Simulation summary

Crystal; Space group; Case; Functional; Remark; Result; measured
PdSe2; #205; Ti_Pd, 1 in 8; DFT (r2SCAN); -; DOS within ~0.4 eV of EF 0.616 states/eV per atom; -
ZnPt2MgSr; #119; -; PET-MAD-S 1.6 (machine-learned potential); -; "elastic stiffness coefficient c44 33.18 GPa; VRH Poisson's ratio 0.332; longitudinal sound speed in the polycrystalline material 3.646 km/s; polycrystalline transverse sound velocity 1.827 km/s; Debye temperature ΘD from the average sound velocity 222.9 K"; -
Sn2CuAu; #156; In_Sn (site 4 of 8), 1 in 24; optB88-vdW; doubtful: it includes the strain energy of another functional's geometry; substitution energy E_sub -0.28 eV; -
Pt3MnO8; #166; sheet, 1 layer; GAM; not the ground state; electron affinity χ 5.86 eV; -
CuNiSb2(11-20) slab; #164; 8.1 Å film; DFT (PBEsol); -; specific surface energy 0.95 J/m2; -
SnS2; #227; -; DD-r2SCANH; -; "calculated largest spacing between adjacent energy levels near the Fermi level 2.406 eV; calculated gap between the highest occupied and lowest unoccupied levels 2.406 eV"; SnS2 (CdI2 type, berndtite, P-3m1): band gap 2.2 eV
HfTi2Ge2; P4/mbm; neutral Hf vacancy, 30-atom cell; DFT (PBEsol); -; DOS within ~0.4 eV of EF 0.724 states/eV per atom; -
SnBaO3; #148; V_Ba^{0}, 40-atom cell; DFT (r2SCAN); -; "M_tot per cell 2 Bohr magnetons; maximum site-projected spin moment 0.324 Bohr magnetons"; -
GaInAs2; #146; As_i^{0}, 32-atom cell, from the pure elements; MS1; doubtful: it includes the strain energy of another functional's geometry; formation energy 2.13 eV; -
Ir2RuW3(101) slab; #123; 10.7 Å film; HSE12s; -; DOS within ~0.2 eV of EF 0.685 states/eV per atom; -
Cr2Mn3Al; P4/mmm; Cu substituting for Cr, 1 in 8; DFT (r2SCAN); doubtful; "a 3.071 Å; unit-cell parameter c 8.997 Å; ΔV/V (per-atom volumes) 26.05 %"; -
AgRhGeS4; Imma; neutral Rh vacancy, 28-atom cell; DFT (PBEsol); doubtful; "M_tot per cell 0.318 Bohr magnetons; maximum site-projected spin moment 0.045 Bohr magnetons"; -
NaAlSi; P4/nmm; Zn substituting for Si, 1 in 8; DFT (LDA); -; DOS within ~0.4 eV of EF 0.233 states/eV per atom; -
Sn3Ir4La2Ge; #115; V_Sn^{0} (4-fold site), 30-atom cell; DFT (r2SCAN); -; "mean radial displacement of the defect's first coordination shell (positive outward) -0.797 Å; displacement d_max of the most displaced host atom 0.798 Å"; -
RhCs2F4Cl2; #139; V_Cl^{0}, 36-atom cell, from the pure elements; DFT (r2SCAN); -; formation energy 1.68 eV; -
Ru5Co3Ge2Si6; P4mm; -; MACE-MPA-0 (machine-learned potential); -; bulk modulus K 267 GPa; -
TaHf2S4Se2; #12; sheet, 1 layer; HSE06+D3(BJ); -; calculated bandgap energy 0.00 eV; -
Ba3NiRu2Ir3Sb6; F222; -; PET-OMat-S (machine-learned potential); -; bulk modulus K 60 GPa; -
WO2F2; -; sheet; DFT (PBEsol); -; highest Γ-point phonon frequency of the simulation cell 947.5 cm-1; -
pyrite PdN2; Pa-3; (001) surface, 9.7 Å film; mBEEF; doubtful: it includes the strain energy of another functional's geometry; specific surface energy -1.43 J/m2; -
Pt5RuTi2; #55; -; BEEF-vdW; -; DOS within ~0.4 eV of EF 0.551 states/eV per atom; -
La6Au3Cd2Cu10Sn9; P2; far pair; hybrid DFT (HSE06); doubtful: it includes the strain energy of another functional's geometry; pair interaction energy (negative = attractive) 0.068 eV; -
SnNbBa2O6; #225; -; SevenNet-0 (machine-learned potential); doubtful: the cell and its end members may not have kept one structure; ΔH_mix relative to BaSnO3 (Pm-3m) and BaNbO3 (Pm-3m) 14.47 meV per atom; -
Y6As2PTe3; #2; P_As^{0}, 36-atom cell; DFT (LDA); -; DOS within ~0.4 eV of EF 0.358 states/eV per atom; -